Computed values

| Formula | Space group | System | Method | Remark | Result |
|---|---|---|---|---|---|
| Ti3WRu4 | R-3m, #166 | neutral ruthenium vacancy (VRu) (next to 7 Ti and 1 W), 32-atom cell | optB88-vdW | - | N(E) within ~0.4 eV of EF 0.943 states/eV per atom |
| Ge8Se3STe4 | - | sheet | PBEsol | - | nearest-neighbor distance averaged over all atoms 2.560 Å; geometric thickness (center to center of the outermost atoms) 2.887 Å; lattice constant a 8.363 Å; length of lattice vector b 16.13 Å; average distance d_avg from Se to the 3 nearest atoms 2.626 Å; average distance d_avg from S to the 3 nearest atoms 2.470 Å |
| BaSiTe3 | P-1, #2 | (100) face, 11.3 Å film | PBEsol+D3(BJ) | - | electron affinity (EA) 3.52 eV |
| YScRhPt | P4mm, #99 | (110) face, 7.0 Å film | PBEsol | - | calculated electronic band gap 0.00 eV |
| ordered WS0.5Se1.5 | Pmm2, #25 | arsenic dopant on a selenium site (AsSe) (site 1 of 3), 1 in 12 | HSE06+D3(BJ) | doubtful | calculated largest eigenvalue gap in the neighborhood of the Fermi level 0.834 eV; net spin magnetisation per cell 0.500 μB; max. atomic spin moment ms 0.085 μB |
| Ta7NbC4 | P3m1 | neutral Ta vacancy (site 7 of 7), 48-atom cell | GAM | - | calculated energy of the lowest unoccupied state relative to the highest occupied state 0.000 eV |
| Ba2RuO2Se2 | C2/m | (010) surface, 4.0 Å film | r2SCAN+D3(BJ)-ATM | - | max. atomic spin moment ms 1.147 μB |
| Ni3Fe | P4/mmm, #123 | (110) face, 3.5 Å film | r2SCAN | - | net magnetization 1.39 Bohr magnetons per atom |
| La4Au3Ag | Pm, #6 | zinc dopant on a silver site (ZnAg), 1 in 4 | r2SCAN | - | ΔE_sub 0.05 eV |
| Ru6Co6CuNi3 | Fmm2 | - | PBEsol | - | average distance d_avg from Ni to the 12 nearest atoms 2.536 Å |
| C15 YbCo2 | - | aluminum dopant on a cobalt site (AlCo), 1 in 16 | PBEsol | - | lattice constant a 7.030 Å; average distance from the dopant site to its 6 nearest neighbors 2.508 Å; volume change per atom 1.107 % |
| LaPd2SbP | P4/nmm, #129 | (100) face, 6.7 Å film | r2SCAN | - | nearest-neighbor distance averaged over all atoms 2.614 Å; slab thickness between the outermost nuclei 4.865 Å; shortest interatomic distance 2.306 Å |
| AcZnPO | P4/nmm, #129 | - | r2SCAN | - | cell volume per atom 19.4 A^3/atom |
| LiH2OCl | Pmma | N substituting for O, 1 in 8 | r2SCAN | - | net spin magnetisation per cell 1 μB |
| ZrRu2Sn | Fm-3m, #225 | silicon dopant on a tin site (SiSn), 1 in 8 | PBEsol | - | ΔE_sub -0.40 eV |
| MnI2O6 | P2_1, #4 | nitrogen dopant on an oxygen site (NO) (site 6 of 6), 8.33% N | PBEsol | not the ground state | net spin magnetisation per cell 9 μB; max. atomic spin moment ms 4.183 μB |
| 3R-LaCuO2 | - | europium dopant on a lanthanum site (EuLa), 1 in 8 | PBEsol | - | lattice constant a 3.804 Å; c lattice constant 16.75 Å; average distance from the dopant site to its 6 nearest neighbors 2.376 Å; volume change per atom -1.053 % |
| Ba2TiSnO6 | Fm-3m | S substituting for O, 1 in 24 | PBEsol+U | - | calculated largest eigenvalue gap in the neighborhood of the Fermi level 2.133 eV; calculated energy of the lowest unoccupied state relative to the highest occupied state 2.133 eV |
| La5Sn3Br | P6_3/mcm, #193 | - | LDA | - | N(E) within ~0.4 eV of EF 0.813 states/eV per atom |
| ordered Mg0.125Cd0.875Te | I-42m, #121 | vanadium dopant on a cadmium site (site 3 of 3), 1 in 14 | r2SCAN | - | ΔE_sub 0.88 eV |
| TaMoN | P4/nmm | Ag substituting for Mo, 12.5% Ag | r2SCAN | - | N(E) within ~0.4 eV of EF 0.363 states/eV per atom |
| Sc2HfIr2 | P-3m1, #164 | (11-20) face, 6.7 Å film | r2SCAN | - | calculated electronic band gap 0.00 eV |
| ScAuAgGa | - | slab model of the (110) surface, about 9 Å thick, with Zn for the outermost Ag | BEEF-vdW | - | N(E) within ~0.2 eV of EF 0.521 states/eV per atom |
| Cu4InSb | F-43m, #216 | cadmium dopant on an antimony site (CdSb), 1 in 4 | SG4 | doubtful | ΔE_sub -0.43 eV |